Calculated properties

We ran r²SCAN on the (1 0 1) facet of La5Ag4Cu (P4/mmm, tetragonal) (10.8 Å slab) and found that its nearest-neighbor distance averaged over all atoms is 3.096 angstrom, its extent of the slab's atomic coordinates along the surface normal is 10.22 angstrom and its shortest interatomic distance d_min is 2.890 angstrom.
When the (1 0 0) facet of Zr2Mo3Ge4 (P2_1/c, monoclinic) (12.8 Å slab) is calculated with HSEsol, the DOS within ~0.2 eV of EF is 0.486 states/eV per atom.
We ran PBEsol+DMFT on Si substituting for As (site 3 of 4) in Hf2Zr2Ni3As8 (P-4m2) (12.5% Si) and found that its largest local d moment surviving at long times in the paramagnet is 0.069 μB and its largest instantaneous d-shell magnetic moment is 0.962 μB.
We ran r2SCAN+rVV10 on a Co-for-Rh substitution (5-fold site) in HfRh6Si4 (P-6m2, hexagonal) (substituted fraction x = 1/18) and found that its substitutional energy is 0.95 eV.
When Ca2PbBr6 (P-31m, trigonal) is calculated with PET-OMat-S+D3(BJ) (machine-learned potential), the bulk modulus is 27 GPa.
We ran GGA-PBEsol on Zr2ZnPd8Ag (I4mm, tetragonal) (dopants on mutually distant sites) and found that its DOS within ~0.4 eV of EF is 0.223 states/eV per atom.
We ran GGA-PBEsol on neutral Li on the Fe site in elpasolite-type K2LiFeF6 (40-site supercell) and found that its computed widest DOS gap near the Fermi level EF is 0.512 eV and its computed HOMO-LUMO gap is 0.000 eV.
We ran r²SCAN on the (110) surface of SrAsH (P21/m) (9.5 Å film) and found that its IP is 3.75 eV.